DFT results

Compound, Symmetry, System, Theory, Remark, net spin magnetic moment per cell [μB], Largest single-site spin moment (m_max) [μB]
wurtzite LiF, -, "O at the F position, 1 out of 18", r²SCAN+D3(BJ), -, 1, 0.516
GeSiO4, C2, "neutral Si vacancy, 36-atom cell", r²SCAN+D3(BJ), -, 2, 0.669
hexagonal CaHCl, P63/mmc, "Te at the Cl position, 1 out of 8", PBE, -, 0.926, 0.307
triclinic HfCl4, P-1, "neutral Cl monovacancy (2-fold site), supercell of 30 atoms", PBE+D3(BJ), -, 1, 0.300
Ba2CoO4, Pnma, "neutral O vacancy (5-fold site), 28-atom cell", LDA+U, not the ground state, 18, 3.018
tetragonal InPS4, I-4, "neutral In monovacancy, supercell of 30 atoms", HSE06@PBE, doubtful, 1, 0.191
tetragonal K2PtCl4, P4/mmm, "Sb at the Pt position, Sb doping level: 25%", PBEsol, doubtful, 1, 0.524
Ba3In2O5F2, I4/mmm, "Pb substituting for In, 1 in 4", vdW-DF-cx, doubtful, 0.122, 0.029
CdI2-type MgI2, -, "neutral Mg monovacancy, supercell of 27 atoms", PBE+D3(BJ), "doubtful: the moment doesn't fit the electron count, so bands are partly filled on this k-mesh", 1.408, 0.132
monoclinic Si4C2SnGe, Pm, "Bi at the Ge position, 1 out of 4", r2SCAN, -, 0.946, 0.173
monoclinic Si5GeN8, Cc, "C at the N position (site 8 of 8), 1 out of 16", r2SCAN, -, 0.999, 0.394
rhombohedral CsCaH3, R-3m, "neutral H monovacancy, biaxially strained by -1% in the (111) plane (ordered-cell indices), supercell of 45 atoms", PBE+D4, doubtful, 0.000, 0.000